crystal; system; functional; remark; In-N distance at the transition state (a bond that the reaction forms) [Å]; C-H distance at the transition state (a bond that the reaction forms) [Å]; In-C distance at the transition state (a bond that the reaction breaks) [Å]; N-H distance at the transition state (a bond that the reaction breaks) [Å]; lower bound on the transition state's imaginary frequency [cm-1]
otherwise H-covered InN(0001); "reaction In(CH3)3(g) + NH2* → NH(In(CH3)2)* + CH4(g) (exchange with a surface group; the two bonds swap partners) at a surface In atom, H on three top atoms in four, a neighbouring In bears H, 1.30 nm² cell"; r²SCAN+rVV10; the surface rearranged as it relaxed; 3.25; 1.38; 2.45; 1.39; 1304